DFT results

At the HISS level, tetragonal C₂Ge₇Sn (100) (I4̄m2) (7.4 Å film) shows a density of states within about 0.2 eV of the Fermi energy of 0.165 states/eV per atom.
According to r²SCAN, the (010) surface of Ti2TaRu3 (Cmmm) (13.0 Å film) has a density of states within about 0.2 eV of the Fermi energy of 0.570 states/eV per atom.
At the vdW-DF-cx level, D022 Al₃Nb (100) (I4/mmm) (7.6 Å film) shows a density of states within about 0.2 eV of the Fermi energy of 0.599 states/eV per atom.
At the v2-sregTM level, tetragonal Ag₃In (100) (I4/mmm) (8.3 Å film) (remark: doubtful) shows a density of states within about 0.2 eV of the Fermi energy of 0.323 states/eV per atom.
At the MGGAC level, the (110) surface of TaPd (P4/nmm) (7.0 Å film) shows a density of states within about 0.2 eV of the Fermi energy of 0.688 states/eV per atom.
At the HISS level, tetragonal In₅Mg₄Zn (P4/mmm) shows a density of states within about 0.2 eV of the Fermi energy of 0.302 states/eV per atom.
At the GGA-PBEsol level, the (001) surface of UB2C (Pmma) (4.1 Å film) shows a density of states within about 0.2 eV of the Fermi energy of 1.485 states/eV per atom.
According to HSE, tetragonal Co₂Ge₂Pd (P4/mbm) has a density of states within about 0.2 eV of the Fermi energy of 0.389 states/eV per atom.
At the HSE03 level, the (100) surface of Cu5Sn (Cmmm) (7.6 Å film) shows a density of states within about 0.2 eV of the Fermi energy of 0.243 states/eV per atom.
According to MVS, rhombohedral CoLa₂Si (112̄0) (R3m) (4.0 Å film) has a density of states within about 0.2 eV of the Fermi energy of 0.868 states/eV per atom.
At the r²SCAN+rVV10 level, WAlO4 (Cmmm) shows a density of states within about 0.2 eV of the Fermi energy of 0.156 states/eV per atom.
At the LDA level, a (110) slab of Bi₂InY (about 9 Å thick, with Lu for the outermost Y) (remark: doubtful) shows a density of states within about 0.2 eV of the Fermi energy of 0.508 states/eV per atom.
According to r²SCAN, tetragonal AlIr₃V₂ (110) (P4/mmm) (5.9 Å film) has a density of states within about 0.2 eV of the Fermi energy of 0.916 states/eV per atom.
According to r²SCAN+SOC, monoclinic Au₄Y (100) (C2/m) (10.0 Å film) has a density of states within about 0.2 eV of the Fermi energy of 0.393 states/eV per atom.
According to GGA-PBEsol, tetragonal GaSb₂Ti₅ (101) (I4/mcm) (4.6 Å film) has a density of states within about 0.2 eV of the Fermi energy of 1.426 states/eV per atom.
At the r²SCAN level, tetragonal AgCu₄ (101) (P4/mmm) (10.6 Å film) shows a density of states within about 0.2 eV of the Fermi energy of 0.304 states/eV per atom.
According to GGA-PBEsol, trigonal AlGa₂Ni₂ (112̄0) (P3̄m1) (4.0 Å film) has a density of states within about 0.2 eV of the Fermi energy of 0.679 states/eV per atom.
At the r²SCAN level, a (001) slab of CaIn₂Ni (about 8 Å thick) shows a density of states within about 0.2 eV of the Fermi energy of 0.689 states/eV per atom.
According to HSE, the (110) surface of CeSi2 (I41/amd) (5.7 Å film) has a density of states within about 0.2 eV of the Fermi energy of 0.585 states/eV per atom.
At the r²SCAN level, the (10-10) surface of Cu4Zn3Al2 (P-3m1) (14.3 Å film) (remark: doubtful: the cells may differ in a second way, such as a distortion that only some of them made, so their differences needn't come from the stated change) shows a density of states within about 0.2 eV of the Fermi energy of 0.291 states/eV per atom.
According to HSE, the (11-20) surface of TiNbMo2N4 (P-6m2) (4.3 Å film) has a density of states within about 0.2 eV of the Fermi energy of 0.441 states/eV per atom.
At the HSE level, monoclinic S₅Sc₅Se (100) (C2/m) (5.5 Å film) shows a density of states within about 0.2 eV of the Fermi energy of 0.285 states/eV per atom.
According to LDA, orthorhombic CuSi₄Zr₂ (001) (Cmcm) (7.3 Å film) has a density of states within about 0.2 eV of the Fermi energy of 0.452 states/eV per atom.
At the optB88-vdW level, orthorhombic AsBiSr (001) (Cmcm) (6.5 Å film) (remark: doubtful) shows a density of states within about 0.2 eV of the Fermi energy of 0.690 states/eV per atom.
At the GGA-PBEsol level, tetragonal Cr₄Ru (100) (I4/m) (9.6 Å film) shows a density of states within about 0.2 eV of the Fermi energy of 1.066 states/eV per atom.
According to r²SCAN+SOC, tetragonal PdRh₂Ru (110) (P4/mmm) (5.7 Å film) (remark: doubtful) has a density of states within about 0.2 eV of the Fermi energy of 1.216 states/eV per atom.
At the r²SCAN+SOC level, the (100) surface of Pt2GeSi2 (P21/m) (11.9 Å film) shows a density of states within about 0.2 eV of the Fermi energy of 0.396 states/eV per atom.
According to r²SCAN+SOC, tetragonal CaCuGa₂Pt (100) (P4/nmm) (4.3 Å film) (remark: doubtful: the cells may differ in a second way, such as a distortion that only some of them made, so their differences needn't come from the stated change) has a density of states within about 0.2 eV of the Fermi energy of 0.508 states/eV per atom.
At the GGA-PBEsol level, the (110) surface of CrRuIrGa (F-43m) (8.4 Å film) (remark: not the ground state) shows a density of states within about 0.2 eV of the Fermi energy of 1.023 states/eV per atom, a spin polarization ratio near the Fermi energy of 48.07 % and a maximum site-projected spin moment of 2.160 μ_B.
At the r²SCAN level, tetragonal Al₅CuIr₄ (110) (P4/mmm) (6.3 Å film) shows a density of states within about 0.2 eV of the Fermi energy of 0.472 states/eV per atom.
According to HSE, tetragonal AlBaSnZn₂ (100) (I4mm) (4.6 Å film) has a density of states within about 0.2 eV of the Fermi energy of 0.415 states/eV per atom.
At the r²SCAN+SOC level, the (010) surface of Ta3Mo (P21/m) (9.2 Å film) shows a density of states within about 0.2 eV of the Fermi energy of 0.915 states/eV per atom.